Calculated properties

1. a-InGaZnO4 obtained at a quenching rate of 3 K ps⁻¹, O atom (bonded to 2 In and 2 Zn; 3.64 Å from the defect) at an O vacancy holding one H (charge +1; as H on metal; the missing O was bonded to 1 Ga and 2 Zn; nearest metals Ga at 1.5 Å, Zn at 2.0 Å, Zn at 2.6 Å, Ga at 2.9 Å and Ga at 2.9 Å): LAK on r2SCAN geometries (remark: such values missed their lab check; a learned potential made the glass; includes a lasting rearrangement of the glass) C_Q(¹⁷O) -1.96 MHz